Cd4SnSTe2Se2 (space group C2/m) by AM05 (remark: doubtful: it includes the strain energy of another functional's geometry) → formation energy -0.39 eV per atom
tetragonal Ba₂AlO₃Br (space group No. 129) by r2SCAN meta-GGA → hole mass (harmonic mean over directions) 1.544 m_e, shear modulus (Hill average) 28.88 GPa, Young's modulus (Hill average) 69.86 GPa, elastic constant C11 112.6 GPa, elastic constant C12 72.18 GPa
monoclinic Ca₃MgB₁₆ (calcium magnesium boride) (space group No. 6) by DFT (PBEsol) → density of states within about 0.4 eV of the Fermi level 0.028 states/eV per atom
rhombohedral CaFeSb₂O₆ (space group No. 146) by PBEsol+SOC → largest spin moment on one atom 3.633 μB, largest orbital moment on one atom, in size 0.057 μB
cubic Ta₁₁NbCr₄ intermetallic (space group No. 221) by WC → density of states within about 0.4 eV of the Fermi level 1.233 states/eV per atom
MgSnSb2O8 (space group C2/m) by HSE06 hybrid DFT → calculated band gap 2.51 eV
monoclinic PAsTe₃ (space group No. 11) by PET-OMat-S (machine-learned potential) → formation energy 0.09 eV per atom
tetragonal Sc₆Ru₄FeCo intermetallic (space group No. 123), uniaxial strain ε = +3% along [100] by PBEsol+SOC → density of states within about 0.4 eV of the Fermi level 0.913 states/eV per atom, largest spin moment on one atom 1.810 μB, largest orbital moment on one atom, in size 0.082 μB
SrCaMg2Cu4 (space group P4/mmm), +2% uniaxial strain along [100] by r2SCAN meta-GGA → lattice constant c 26.52 Å, density 4.505 g/cm³, mean distance to the nearest neighbour 2.733 Å, shortest distance from Cu to its first shell of neighbours 2.469 Å, longest distance from Cu to its first shell of neighbours 2.762 Å, mean transverse strain -0.729 %
triclinic C₁₄H₁₂Cl₆Si₂ (space group No. 2), +1.5% (001) biaxial strain by HSE06+D3 → calculated band gap 5.23 eV
cubic TiCo intermetallic (space group No. 221), uniaxial strain ε = -2.4% along [111] by PBEsol+SOC (remark: doubtful) → net magnetic moment 0.33 μB per atom
scheelite SrWO4 (space group I41/a), -1.5% uniaxial strain along [110] by r2SCAN meta-GGA → calculated smallest direct gap 4.826 eV